Computed values

initially bare Au(111), after adsorbing 20.6 Cl per nm², reaction Cl(g) → Cl(surface), 0.87 nm² cell / rev-vdW-DF2//r2SCAN+rVV10 (remark: r2SCAN+rVV10 missed its lab check; a lower structure may exist; a rebuilt layer, which a real surface needn't reach) / cumulative average reaction energy up to this coverage, starting from zero -2.04 eV
α-cristobalite SiO2(101) with 4.9 single silanols per nm², reaction Al-O-H* + TiCl4 → Al-O-TiCl3* + HCl (next cycle's ligand exchange; following O-H* + AlMe3 → O-AlMe2* + CH4 and then O-AlMe2* + H2O → O-AlMe(OH)* + CH4 and then O-AlMe(OH)* + H2O → O-Al(OH)2* + CH4; the grafted Al is bonded to one O and one OH of the surface), 1.63 nm² cell / rev-vdW-DF2//r2SCAN+rVV10 (remark: not checked against measurements; the starting surface has a lower form) / E_ads before reaction (negative = bound) -0.97 eV / overall reaction energy ΔE (isolated reactants → isolated products) -0.50 eV / energy change on going from infinitely separated reactants to surface-bound products, before any desorb -0.69 eV / desorption energy of the gas-phase product 0.19 eV
amorphous oxide of In and Ga in the atomic ratio 1:2, O atom (bonded to 2 In and 2 Ga at 1.85 to 2.34 Å), defect-free, quenched sample 6 / r2SCAN with semicore states (remark: such values missed their lab check; a learned potential made the glass) / ¹⁷O quadrupole coupling C_Q (eQV_zz/h) 3.01 MHz
In-Ga-Zn oxide (amorphous, 1:4:1 metal atomic ratio), O atom (bonded to 3 Ga and 1 Zn; 3.94 Å from the defect) at interstitial H (charge -1; as a hydroxyl; nearest metals Ga at 2.3 Å, Ga at 2.5 Å, Ga at 2.5 Å, Ga at 2.9 Å and In at 3.3 Å) / r²SCAN (remark: such values missed their lab check; a learned potential made the glass; metals trap two of the electrons, and in HSE06 such forms are almost never as stable as charge +1; includes a lasting rearrangement of the glass) / ¹⁷O quadrupole coupling C_Q (eQV_zz/h) 3.15 MHz / η (EFG) 0.86
gas-phase ligand exchange NbH3Cp2 + SiH2Cl2 → NbH2Cp2Cl + SiH3Cl / ωB97X-D3(BJ) / d(Nb-H) for the reacting bond of reactant 1 1.74 angstrom / Mayer bond order in reactant 1 of the Nb–H bond involved in the reaction 0.85 / Hirshfeld partial charge on the Nb atom of the first reactant 0.41 e / separation between the Si and Cl atoms of the second reactant's reacting bond 2.04 angstrom / Si-Cl Mayer BO (reacting bond, reactant 2) 1.18 / Hirshfeld atomic charge q(Si) in the second reactant 0.35 e
p-OSG (SiCOH) with 2 CH3 per 3 Si (cell composition Si27C18O45H54), reaction Si-CH3 + HBr → Si-Br + CH4 of one molecule with one Si-CH3 bond, at one 1.84 Å bond picked as typical, with the attacked Si bonded to 3 O and 1 C, and the leaving C to 3 H and 1 Si at angles of 110°, 111° and 112° to the bond, at the transition state / r2SCAN+rVV10 (remark: the glass is a bond-switching model) / Bader charge on the attacked Si atom 3.14 e / Bader charge on the leaving C atom -0.25 e / Bader charge on the Br atom of the molecule -0.69 e / partial charge (Bader) on the transferred H -0.09 e
MgZnO2 (Pmc2₁) with 12.5% Ge substitution for Mg (2.6×10²¹ cm⁻³), ordered alloy, periodic array of neutral dopants, at the undoped r2SCAN lattice, no spin-orbit coupling / r²SCAN (remark: not checked against measurements; the host is distorted throughout the cell; one dopant per cell can't show mixed charge states) / number of itinerant carriers in the host bands per dopant 0.00
the reaction MoO2F2* → MoO2F* + F* on Mo(110) precovered with 10.7 Si per nm², 1.12 nm² cell / harmonic transition-state theory on r2SCAN+rVV10//rev-vdW-DF2 (remark: the same calculation in rev-vdW-DF2 missed its lab check on clean surfaces' barriers; the surface itself rearranges; an adsorbed state may be short-lived; no saddle, as the path falls straight to the products; may be too fast, as any rise to the separated fragments isn't counted) / base-10 logarithm of the forward reaction rate constant in s⁻¹ at 200 °C 10.1 / base-10 logarithm of the forward reaction rate constant in s⁻¹ at 300 °C 10.5 / base-10 logarithm of the forward reaction rate constant in s⁻¹ at 400 °C 10.9
amorphous Al2O3 surface at a coverage of 7.2 F atoms per nm², Cl atom (bonded to Cl) of intact adsorbed Cl2, coverage 0.90 per nm² / r2SCAN+rVV10 (remark: one small patch, and a learned potential made the glass; the surface is metastable, as it has a lower form) / Cl–Cl bond length 2.01 angstrom / height along the surface normal, measured from the adsorbate-free slab's topmost heavy atom 0.8 angstrom
the reaction 3 MoBr4(g) + 13 SiCl4(g) + 8 H2(g) → Mo3Si(s) + 12 SiBrCl3(g) + 16 HCl(g) / ωB97M(2) with measured sublimation enthalpies and rev-vdW-DF2's formation energy of the solid (remark: the same calculation in ωB97M-V missed its lab check) / reaction enthalpy at 298 K 2.64 eV
cubic ZnTe, point defect O_i, in the lowest form on its migration path / r²SCAN (remark: not checked against measurements) / defect relaxation volume for q = 0 13.5 Å³
O vacancy near the interface of SiO2 on strain-relaxed Si0.5Ge0.5(001), 0.1 Å into the Si0.5Ge0.5 from interface 1, total charge 0, reaction: Si-Si + H2 → Si-H + H-Si / RPBE (remark: one path at one site in one model; the reactants have a lower arrangement; not checked against measurements) / E_TS − E_IS 1.46 eV / reaction energy -0.15 eV
Si(CH3)3 adsorbed on Al/Cu-terminated θ-CuAl2(101) / rev-vdW-DF2 / total net Bader charge summed over the adsorbate atoms -0.11 e / ΔWF on adsorption, 1.41 nm² per adsorbate -0.27 eV / highest harmonic vibrational frequency of the adsorbate 3013 cm⁻¹
zinc-blende GaAs, nearest-neighbor H_i–Mg_Ga pair, charge -1, spin 1/2, about Cs symmetry, nucleus: As with 3 Ga at 2.41 to 2.42 Å, 1 H at 2.55 Å and 1 Mg at 2.55 Å, 2.55 Å from the atom with the most spin / PBEsol on HSE06 geometries (remark: this charge is never the stable one; not fully relaxed; the isotropic part lacks core polarization; in a test radical the isotropic part was over 25% off the all-electron value) / isotropic part of the ⁷⁵As hyperfine interaction 143 MHz / ⁷⁵As anisotropic HFCC (A∥ − A_iso)/2 -2.05 MHz
4H-SiC (P63mc), As on Si's site next to Cl on C's site, 4H polytype, charge +1, spin 1/2, on the hexagonal site of C and the hexagonal site of Si, about Cs symmetry, nucleus: C with 4 Si at 1.86 to 1.89 Å, 4.39 Å from the atom with the most spin, mean of 2 alike / HSE06 / smallest-magnitude principal component of the carbon-13 HFC tensor 22.9 MHz / middle principal component of the carbon-13 HFC tensor (ordered by magnitude) 23.0 MHz / ¹³C hyperfine principal value A_zz (largest in magnitude) 26.1 MHz / core polarisation term of the ¹³C isotropic HFCC -0.46 MHz
gas-phase dissociative electron attachment e⁻ + MgCp(CF3) → Mg(CF3) + Cp⁻ / r2SCAN-D4//ωB97X-D3(BJ) (remark: not checked against measurements) / thermochemical reaction threshold ΔE(0 K) 1.79 eV